Calculated properties

Calculations on a surface Ru atom (bonded to 9 Ru, and to Cl of the adsorbate; level with the adsorbate-free surface's top heavy atom; one of 3 alike) beside reacted HfCp2Cl2 (split into C10H10ClHf (on Ru) and Cl (on Ru)) on clean Ru(0001) surface (adsorption density 0.99 nm⁻²) with PBEsol ΔSCF on r²SCAN+rVV10 geometries (remark: its lab check passed, but had no case like this; other products may be lower) yield an E_B(Ru 3d5/2) (E_F = 0, calibrated to one experimental line) of 279.77 eV and a Ru 3d5/2 CLS relative to the substrate component of -0.22 eV.